| Compound | Space group | Case | Method | Remark | Result | measured |
|---|---|---|---|---|---|---|
| PbRb₂Br₂I₂ | I4/mmm | - | DFT-r2SCAN | - | Debye temperature (elastic) 110.3 K | - |
| FePS | P2₁/c | - | DFT-r2SCAN | - | Debye temperature (elastic) 759.2 K | - |
| GaNi₂W | P4/mmm | - | DFT-r2SCAN | - | Debye temperature (elastic) 383.1 K | - |
| BeHgS₂ | R3m | - | DFT-PBEsol | - | Debye temperature (elastic) 274.4 K | - |
| Sc₃Zn₅ | Cmmm | - | DFT-PBEsol | - | Debye temperature (elastic) 351.5 K | - |
| Pd₇Au₃ | C2/m | - | DFT-PBEsol | - | Debye temperature (elastic) 251.4 K | - |
| Al₂K₂S₃Te | C2 | - | DFT-PBEsol | - | Debye temperature (elastic) 225.4 K | - |
| GaAlCoY | Cmc2₁ | - | DFT-PBEsol | - | Debye temperature (elastic) 354.8 K | - |
| CoRu₇ | Fm-3m | - | DFT-PBEsol | doubtful | Debye temperature (elastic) 575.5 K | - |
| Ag3InAl2Se6 | I212121 | - | MACE-MPA-0 (machine-learned potential) | - | Debye temperature (elastic) 190.4 K | - |
| Li2MgSnTe4 | I-4 | - | DFT-PBEsol | - | Debye temperature (elastic) 150.6 K | - |
| In₅P₃Sb₂ | Imm2 | - | PET-MAD-S 1.6 (machine-learned potential) | - | Debye temperature (elastic) 241.7 K | - |
| Ru2Pd3Pt3 | C222 | - | DFT-PBEsol | - | Debye temperature (elastic) 367.1 K | - |
| Al₃GaP₃As | P3m1 | - | DFT-r2SCAN | - | Debye temperature (elastic) 477.8 K | - |
| ZrSr₂O₂S₂ | I4/mmm | - | DFT (LDA) | - | Debye temperature (elastic) 445.5 K; median of the energy distribution of optical transitions 6.168 eV | - |
| W₅Ta | C2/m | - | DFT-r2SCAN | - | Debye temperature (elastic) 362.9 K | - |
| AuCuBa₄Si₆ | Fmm2 | - | DFT-PBEsol | - | Debye temperature (elastic) 311.9 K | - |
| AgCu8 | C2/m | - | PET-OMat-S (machine-learned potential) | - | Debye temperature (elastic) 303.7 K | - |
| CrVTi | Imma | using the TiTaCr cell parameters | DFT-r2SCAN | - | Debye temperature (elastic) 362.2 K | - |
| γ-nickel | - | - | DFT-PBEsol | - | Debye temperature (elastic) 514.9 K | Debye temperature = 450 K (calorimetric, low-temperature limit) |
| WAs | Pnma | - | DFT-r2SCAN | - | Debye temperature (elastic) 337.8 K | - |
| Zn₂KBO₃F₂ | R32 | - | DFT-PBEsol | - | Debye temperature (elastic) 271.8 K | - |
| SnCsH | P2₁/m | - | DFT-r2SCAN | - | Debye temperature (elastic) 117.1 K | - |
| In3Ga2PAs4 | Cm | - | PET-OMAD-S (machine-learned potential) | - | Debye temperature (elastic) 265.4 K | - |